crystal, symmetry, system, method, remark, result
"free-standing HfO₂ slab (parent phase: polar orthorhombic Pca21, orientation: (011), cation layers: 8)", -, "polar axis c, with 2 H2O taken up on each face per 37 Å² cell", one-shot HSE06 on r²SCAN+rVV10 orbitals and geometries, not checked against measurements; sensitive to the arrangement of H; the k-mesh can miss a band edge, ionization energy I at the face with positive polarization charge 4.64 eV; ionisation potential at the negatively polarised face 7.08 eV; electron affinity of the positive polar surface 0.78 eV; χ (P⁻ surface) 3.22 eV; calculated electronic band gap (counting any surface states) 3.87 eV
reaction Si2H6* → SiH3SiH2* + H* on δ-Ni2Si(100), -, -, non-spin-polarized r²SCAN+rVV10//rev-vdW-DF2, the same calculation in rev-vdW-DF2 missed its lab check; these minima needn't be the lowest, "E_a,fwd (from the adjacent pre-TS minimum) 0.011 eV; E_TS − E(local minimum just after the TS) 0.012 eV"
Al(111) with its terrace covered by 0.9 Cl per nm², -, "etch step *AlCl2 + *Cl → AlCl3(g) (the Al is an adatom, and takes Cl from the terrace), 1.10 nm² cell", transition-state theory on RPBE//r²SCAN+rVV10, not checked against measurements; the products lie above the transition state, log10 of the rate constant for crossing the barrier (in s⁻¹) at 25 °C 11.0; log10 of the rate constant for crossing the barrier (in s⁻¹) at 250 °C 11.6; log10 of the rate constant for crossing the barrier (in s⁻¹) at 600 °C 12.0
"O-deficient, Sr-doped monoclinic ZrO₂ (P21/c), 9.38% of cation sites holding Sr and 4.69% of O sites empty for charge neutrality", -, "stress-free, one quasi-random Zr29Sr3O61 cell", r²SCAN+rVV10, not checked against measurements, average ion-clamped dielectric constant ε_∞ 4.67
amorphous In-Ga-Zn-O (In:Ga:Zn = 5:1:3), -, "O atom (bonded to 3 In; 3.37 Å from the defect) at an O vacancy (charge 0; the missing O was bonded to 2 In and 2 Zn; nearest metals In at 1.4 Å, Zn at 1.8 Å, Zn at 2.6 Å, In at 2.6 Å and Zn at 3.1 Å)", r2SCAN meta-GGA, not checked against measurements; a learned potential made the glass; with the core hole its sign may differ, O 1s XPS binding energy shift (initial-state approximation) referenced to the mean of all O sites in the defect-free film -0.33 eV; initial-state oxygen 1s core-electron binding energy minus that of the same atom without the defect 0.19 eV
cubic ZrN, Fm3̄m, "C in an interstitial position, most stable site, C takes a site of N and pushes that atom out, C next to 1 N, host N displaced off the lattice sites, C taken from CH4 with release of H2", r2SCAN meta-GGA, not checked against measurements, solution energy without ZPE correction 5.34 eV; E_sol (with ZPE) 4.78 eV
5L-WS₂ in the AbA BcB AbA BaB AcA configuration, -, "sites lettered from the bottom, anions in capitals", r²SCAN+rVV10, not checked against measurements, conduction band minimum at 0.53 of the way along Γ–K relative to the top vacuum level -4.115 eV; CBM weight on layer 1 from the bottom 6 %; CBM weight on layer 2 from the bottom 15 %; CBM weight on layer 3 from the bottom 38 %; CBM weight on layer 4 from the bottom 33 %; CBM weight on layer 5 from the bottom 8 %
"dehydrated amorphous SiO₂ with strained, exposed Si sites and 1.4 free OH/nm²", -, "C atom (in C4H10Ga; bonded to 2 H, C and Ga; one of 2 alike) of reacted GaEt3 (split into C4H10Ga (on O) and C2H5 (on Si)), coverage 0.69 per nm²", HSE06 ΔSCF on r²SCAN+rVV10 geometries, "its lab check passed, but had no case like this; one small patch, and a learned potential made the glass; the surface is metastable, as it has a lower form; other products may be lower", C 1s XPS binding energy referred to the vacuum level of the surface before adsorption and calibrated to a single measured peak 289.59 eV